Y₃PtIn₃Sn₂, film, in (10-10) orientation,, thickness: approx. 13 Å, indexing: ordered cell by HSE06 hybrid DFT -> computed bandgap energy 0.0 eV
monoclinic SmNbO₄ by r2SCAN meta-GGA -> largest single-site spin moment (m_max) 4.822 μ_B